wakefieldite (VYO4), neutral vacant Y site (Va_{Y}), periodic cell with 36 atoms by PBEsol+U → total spin moment ms of the cell 3 Bohr magnetons, maximum atom-resolved spin moment 0.355 Bohr magnetons